quartz (SiO2) in P3221, trigonal, point defect Pd_{Si}, μ_tot(q = -1) = 1 μB, μ_tot(q = -2) = 0 μB, q = -2 in a metastable atomic configuration | r2SCAN meta-GGA (remark: a lower electronic state was found; one vibration describes it poorly; a lower state was found; such values missed their lab check) | Huang–Rhys factor S for relaxation in charge state -1 from the geometry of charge state -2 56 | effective harmonic phonon energy of the q = -1 potential energy curve in the -1/-2 configuration coordinate diagram 17 meV | Huang–Rhys factor S for relaxation in charge state -2 from the geometry of charge state -1 44 | effective harmonic phonon energy of the q = -2 potential energy curve in the -1/-2 configuration coordinate diagram 21 meV | full width at half maximum of the emission band at 0 K for hole capture at charge -2 0.51 eV
monoclinic HfO2 in P21/c, Re on Hf's site, net spin 2 μB at charge -1 and 3 μB at charge -2 | HISS (remark: a lower electronic state was found; one charge is never the lowest (negative U); the spin is unsure; one vibration describes it poorly; from an extrapolated curve; such values missed their lab check) | Huang–Rhys factor S for relaxation in charge state -2 from the geometry of charge state -1 170
beta-Si3N4 in P63/m, Ge on Si's site, net spin 1 μB at charge -1 and 0 μB at charge -2 | DD-r²SCAN (remark: one charge is never the lowest (negative U); it has rearranged away from the named sites; one vibration describes it poorly; such values missed their lab check) | Huang–Rhys factor S for relaxation in charge state -1 from the geometry of charge state -2 44 | effective harmonic phonon energy of the q = -1 potential energy curve in the -1/-2 configuration coordinate diagram 37 meV | Huang–Rhys factor S for relaxation in charge state -2 from the geometry of charge state -1 100 | effective harmonic phonon energy of the q = -2 potential energy curve in the -1/-2 configuration coordinate diagram 27 meV | full width at half maximum of the emission band at 0 K for hole capture at charge -2 0.49 eV